Calculated properties

According to DFT-r2SCAN, the beryllium diphosphide (100) surface in P2<sub>1</sub>/c, #14 (thickness t = 7.9 Å) has an ionization energy of 5.27 eV.
According to DFT-r2SCAN, Be<sub>3</sub>ZnS<sub>3</sub>Se in R3m, #160 has a calculated largest spacing between adjacent energy levels near the Fermi level of 2.015 eV and a calculated gap between the highest occupied and lowest unoccupied levels of 2.015 eV.